DFT results

F at the Σ13 (510) symmetric tilt boundary with a [001] tilt axis in bcc tungsten, interstitial, 1.3 solute atoms/nm²
functional: r2SCAN + Landauer transport
remark: this method missed its lab check on pure metals' clean boundaries; may not be converged
additional specific resistance due to the solute: 0.505 fΩ m²
RA product: 1.29 fΩ m²
mean probability of electron backscattering at the interface: 53.2 %
Landauer G/A: 0.4116 ×10¹⁵ S/m²